When ordered LuTe0.5S0.5 (R3m) is calculated with PBEsol, the calculated band gap is 0.00 eV.